DFT results

| crystal | space group | method | ΔH_f [eV per atom] |
|---|---|---|---|
| RbZnBr3 | P6_3/mmc | RPBE | -1.50 |